Computed values

According to harmonic transition-state theory on r2SCAN+rVV10//rev-vdW-DF2, Cu(acac)2 + O → Cu(CH<sub>3</sub>C(O)CHC(CH<sub>2</sub>)O)(acac) + OH (all species adsorbed on Cu(111)) (acac: acetylacetonate) (remark: the same calculation in rev-vdW-DF2 missed its lab check on barriers; the barrier may be too low, as DFT didn't follow the whole path) has a log10 of the reverse reaction rate per site in s⁻¹ at unit coverages and 300 °C of 4.4.
According to harmonic transition-state theory on optB88-vdW//rev-vdW-DF2, the reaction Mo(NH2)Cl3* → Mo(NH)Cl3* + H* on Mo/N-terminated β-Mo2N(001) (remark: the same calculation in rev-vdW-DF2 missed its lab check on barriers; the program warned about an electronic state) has a log10 of the reverse reaction rate per site in s⁻¹ at unit coverages and 300 °C of 2.0.
According to harmonic transition-state theory on optB88-vdW//rev-vdW-DF2, the reaction SiH(CH3)3* → SiH(CH3)2* + CH3* on W(110) (remark: the same calculation in rev-vdW-DF2 missed its lab check on barriers; the path may rise further; it probably has a faster way to split; only an estimate, as no saddle converged; a reactant or product has no intact minimum) has a log10 of the reverse reaction rate per site in s⁻¹ at unit coverages and 300 °C of 3.8.
According to harmonic transition-state theory on RPBE//rev-vdW-DF2, Ru(PF<sub>2</sub>)<sub>2</sub>(PF<sub>3</sub>)* → Ru(PF<sub>2</sub>)(PF<sub>3</sub>)* + PF<sub>2</sub>* on Ru(0001) has a log10 of the reverse reaction rate per site in s⁻¹ at unit coverages and 300 °C of 9.0.
At the harmonic transition-state theory on rev-vdW-DF2 level, *WOCl<sub>2</sub> → *WCl<sub>2</sub> + *O on t-WSi<sub>2</sub>(112) (tetragonal phase, Si-terminated) (remark: this method missed its lab check on barriers; the surface itself rearranges) shows a log10 of the reverse reaction rate per site in s⁻¹ at unit coverages and 300 °C of 2.4.
At the harmonic transition-state theory on r2SCAN+rVV10//rev-vdW-DF2 level, *Al(CH<sub>3</sub>CH(CH<sub>2</sub>)CH<sub>3</sub>)3Cl + *TaCl<sub>4</sub> → *Al(CH<sub>3</sub>CH(CH<sub>2</sub>)CH<sub>3</sub>)2Cl + *Ta(CH<sub>3</sub>CH(CH<sub>2</sub>)CH<sub>3</sub>)Cl<sub>4</sub> over Al<sub>3</sub>Ta(110) (Al-terminated) (remark: the same calculation in rev-vdW-DF2 missed its lab check on barriers; a pose with a barely broken bond is lower; the surface itself rearranges) shows a log10 of the reverse reaction rate per site in s⁻¹ at unit coverages and 300 °C of -5.1.
According to harmonic transition-state theory on RPBE//rev-vdW-DF2, the reaction SiBrCl3* → SiCl3* + Br* on Si-terminated C49-TiSi2(021) (axes a < c < b) (remark: the saddle is mainly another motion than the bond's breaking) has a log10 of the reverse reaction rate per site in s⁻¹ at unit coverages and 300 °C of -2.6 and a log10 of the reactive sticking probability at 300 °C of -14.8.
According to harmonic transition-state theory on optB88-vdW//rev-vdW-DF2, dissociation of adsorbed BHOC(CH<sub>3</sub>)(CHC(CH<sub>3</sub>)(O)) into acac* and BH* on Rh(211) (acac: acetylacetonate) (remark: the same calculation in rev-vdW-DF2 missed its lab check on barriers; further bonds break past the saddle) has a log10 of the reverse reaction rate per site in s⁻¹ at unit coverages and 300 °C of 6.7.
At the harmonic transition-state theory on optB88-vdW//rev-vdW-DF2 level, the reaction cyclo[CCCHCHCH]* → CHCHCHCC* on Al-terminated θ-CuAl2(001) (remark: the same calculation in rev-vdW-DF2 missed its lab check on barriers) shows a log10 of the reverse rate constant in s⁻¹ at 300 °C of 6.0.
According to harmonic transition-state theory on r2SCAN+rVV10//rev-vdW-DF2, the elementary step SiIN(CH<sub>3</sub>)<sub>2</sub>* + * → N(CH<sub>3</sub>)<sub>2</sub>* + SiI* on Si-terminated NbSi<sub>2</sub>(10-12) (remark: the same calculation in rev-vdW-DF2 missed its lab check on barriers; a pose with a barely broken bond is lower) has a log10 of the reverse reaction rate per site in s⁻¹ at unit coverages and 300 °C of 6.5.
At the harmonic transition-state theory on RPBE//rev-vdW-DF2 level, the reaction N2* → 2 N* on Sc/Si-terminated ScSi(010) (axes c < a < b) (remark: a lower minimum than the products' lies just after the saddle; an earlier saddle may be higher; no saddle was found on the path) shows a log10 of the reverse reaction rate per site in s⁻¹ at unit coverages and 300 °C of 3.6.
At the harmonic transition-state theory on r2SCAN+rVV10//rev-vdW-DF2 level, the reaction MoBr* → Mo* + Br* on Si-terminated tetragonal MoSi2(112) precovered with 7.3 Si per nm² (A = 1.24 nm²) (remark: the same calculation in rev-vdW-DF2 missed its lab check on clean surfaces' barriers; the surface itself rearranges; the layer rearranges into a lower form than its reference; the search may have missed a lower arrangement of the layer; only an estimate, as no saddle converged) shows a log10 of the reverse reaction rate per site in s⁻¹ at unit coverages and 300 °C of 8.8.
According to harmonic transition-state theory on RPBE//rev-vdW-DF2, CHC(ads) → C2(ads) + H(ads) on Mo(110) at an O precoverage of 14.3 nm⁻² (A = 1.12 nm²) (remark: the surface itself rearranges; the layer rearranges into a higher form than its reference, and a lower one may exist; an adsorbed atom has sunk below the surface; the search may have missed a lower arrangement of the layer; no saddle, and the path may rise further) has a log10 of the reverse reaction rate per site in s⁻¹ at unit coverages and 300 °C of -3.3.
At the harmonic transition-state theory on r2SCAN+rVV10//rev-vdW-DF2 level, cleavage of chlorine from surface-bound Al(CH<sub>3</sub>)<sub>2</sub>BrCl, with Al(CH<sub>3</sub>)<sub>2</sub>Br and Cl both staying adsorbed, on Al<sub>3</sub>Ti(110) terminated by aluminum (remark: the same calculation in rev-vdW-DF2 missed its lab check on barriers; an adsorbate has partly split; the path may rise further; only an estimate, as no saddle converged; further bonds break past the saddle) shows a log10 of the reverse reaction rate per site in s⁻¹ at unit coverages and 300 °C of 7.7.
At the harmonic transition-state theory on rev-vdW-DF2 level, the reaction AlH2(N(CH3)3)* → AlH(N(CH3)3)* + H* on Al/Co-terminated CoAl(110) (remark: this method missed its lab check on barriers) shows a log10 of the reverse reaction rate per site in s⁻¹ at unit coverages and 300 °C of 9.8.
According to harmonic transition-state theory on r2SCAN+rVV10//rev-vdW-DF2, the surface reaction SiH<sub>3</sub>CH<sub>2</sub>CHCH<sub>2</sub>* → SiH<sub>2</sub>CH<sub>2</sub>CHCH<sub>2</sub>* + H* on the Si-terminated IrSi(011) surface (axes b < a < c) (remark: the same calculation in rev-vdW-DF2 missed its lab check on barriers; it probably has a faster way to split) has a log10 of the reverse reaction rate per site in s⁻¹ at unit coverages and 300 °C of -6.0 and a log10 of the reactive sticking probability at 300 °C of 0.0.
According to harmonic transition-state theory on RPBE//rev-vdW-DF2, SiH<sub>3</sub>OC(CH<sub>3</sub>)(CHC(CH<sub>3</sub>)(O))* → SiH<sub>2</sub>OC(CH<sub>3</sub>)(CHC(CH<sub>3</sub>)(O))* + H* on Ir(211) (remark: a pose with a barely broken bond is lower; it probably has a faster way to split; the saddle is mainly another motion than the bond's breaking) has a log10 of the reverse reaction rate per site in s⁻¹ at unit coverages and 300 °C of -5.8.
At the harmonic transition-state theory on rev-vdW-DF2 level, AlH(CH<sub>3</sub>)<sub>2</sub>* dissociation to Al(CH<sub>3</sub>)<sub>2</sub>* + H* on the IrAl(110) surface exposing both Al and Ir (remark: this method missed its lab check on barriers; it probably has a faster way to split) shows a log10 of the reverse reaction rate per site in s⁻¹ at unit coverages and 300 °C of 11.2 and a log10 of the reactive sticking probability at 300 °C of 0.0.
According to harmonic transition-state theory on RPBE//rev-vdW-DF2, the elementary step Al(CH3CH(CH2)CH3)2* + RhCl3* → Al(CH3CH(CH2)CH3)2Cl* + RhCl2* on RhAl(110) with mixed Al/Rh termination (remark: an adsorbate has partly split) has a log10 of the reverse reaction rate per site in s⁻¹ at unit coverages and 300 °C of 2.6.
At the harmonic transition-state theory on optB88-vdW//rev-vdW-DF2 level, the reaction BBB* → B2* + B* on Si-terminated TaSi2(10-12) (remark: the same calculation in rev-vdW-DF2 missed its lab check on barriers; the saddle has no imaginary mode on a rigid slab) shows a log10 of the reverse reaction rate per site in s⁻¹ at unit coverages and 300 °C of 8.9.
According to harmonic transition-state theory on optB88-vdW//rev-vdW-DF2, the reaction SiIN(C(CH3)(NCH(CH3)2))(CH(CH3)2)* → iPr-amd* + SiI* on Ni-terminated δ-Ni2Si(100) (axes b < a < c) (iPr-amd: N,N'-diisopropylacetamidinate) (remark: the same calculation in rev-vdW-DF2 missed its lab check on barriers; a bond is so stretched that an adsorbate may be little more than its pieces; the surface itself rearranges; the barrier may be too low, as DFT didn't follow the whole path) has a log10 of the reverse reaction rate per site in s⁻¹ at unit coverages and 300 °C of 5.4.
According to harmonic transition-state theory on RPBE//rev-vdW-DF2, the surface reaction SiBr<sub>4</sub>(a) → SiBr<sub>3</sub>(a) + Br(a) on the Si termination of HfSi(210) (unit cell axes b < c < a) has a log10 of the reverse reaction rate per site in s⁻¹ at unit coverages and 300 °C of -8.3 and a log10 of the reactive sticking probability at 300 °C of -7.0.
At the harmonic transition-state theory on rev-vdW-DF2 level, the surface step SiH<sub>3</sub>OC(CH<sub>3</sub>)(CHC(CH<sub>3</sub>)(O))* → acac* + SiH<sub>3</sub>* on the Co/Si-terminated CoSi<sub>2</sub>(110) surface (acac: acetylacetonate) (remark: this method missed its lab check on barriers; it probably has a faster way to split) shows a log10 of the reverse reaction rate per site in s⁻¹ at unit coverages and 300 °C of -1.4 and a log10 of the reactive sticking probability at 300 °C of 0.0.
At the harmonic transition-state theory on optB88-vdW//rev-vdW-DF2 level, the NH<sub>2</sub>* + O* -> NH* + OH* step on the Si-terminated Mo<sub>3</sub>Si(110) slab (remark: the same calculation in rev-vdW-DF2 missed its lab check on barriers) shows a log10 of the reverse reaction rate per site in s⁻¹ at unit coverages and 300 °C of 9.4.
According to harmonic transition-state theory on RPBE//rev-vdW-DF2, the dissociation of adsorbed CH<sub>2</sub>C to adsorbed CH<sub>2</sub> and C on the Si termination of PtSi(011) (cell with b < a < c) has a log10 of the reverse reaction rate per site in s⁻¹ at unit coverages and 300 °C of 4.3.
According to harmonic transition-state theory on RPBE//rev-vdW-DF2, the elementary step Al(CH<sub>3</sub>)<sub>3</sub>Br* → Al(CH<sub>3</sub>)<sub>2</sub>Br* + CH<sub>3</sub>* on Al<sub>3</sub>Sc(111) with mixed Al/Sc termination (remark: an earlier saddle may be higher) has a log10 of the reverse reaction rate per site in s⁻¹ at unit coverages and 300 °C of 6.7.
At the harmonic transition-state theory on rev-vdW-DF2 level, the Langmuir–Hinshelwood step NH<sub>2</sub>* + O* → NH* + OH* on the Al-terminated (110) face of γ-TiAl (remark: this method missed its lab check on barriers; the saddle has no imaginary mode on a rigid slab) shows a log10 of the reverse reaction rate per site in s⁻¹ at unit coverages and 300 °C of 10.1.
At the harmonic transition-state theory on optB88-vdW//rev-vdW-DF2 level, the reaction SiI2N(CH3)2* → N(CH3)2* + SiI2* on Si-terminated TiSi(210) (axes b < c < a) (remark: the same calculation in rev-vdW-DF2 missed its lab check on barriers; a bond is so stretched that an adsorbate may be little more than its pieces; the barrier may be too low, as DFT didn't follow the whole path) shows a log10 of the reverse reaction rate per site in s⁻¹ at unit coverages and 300 °C of 2.2.
At the harmonic transition-state theory on optB88-vdW//rev-vdW-DF2 level, dissociation of adsorbed SiH<sub>3</sub>OC(CH<sub>3</sub>)(CHC(CH<sub>3</sub>)(O)) into acac* and SiH<sub>3</sub>* on Co(0001) (acac: acetylacetonate) (remark: the same calculation in rev-vdW-DF2 missed its lab check on barriers; the path may rise further; it probably has a faster way to split; only an estimate, as no saddle converged; further bonds break past the saddle) shows a log10 of the reverse reaction rate per site in s⁻¹ at unit coverages and 300 °C of -0.6 and a log10 of the reactive sticking probability at 300 °C of 0.0.